DFT results

compound  symmetry  case  method  distance from the O atom to its nearest neighbour, S (charge +4) [Å]  distance from the O atom to its nearest neighbour, S (charge 0) [Å]  distance from the O atom to its nearest neighbour, Sb (charge -2) [Å]
stibnite diantimony trisulfide  Pnma, No. 62  O interstitial (O$_{i}$)  r2SCAN+rVV10  1.51  1.62  2.10